Calculations on ordered MnNi6In0.5Ga0.5 [I4/mmm] with optPBE-vdW (remark: doubtful: it includes the strain energy of another functional's geometry) yield an energy of mixing from MnNi6Ga and MnNi6In in the P4/mmm structure of 7.386 meV/atom.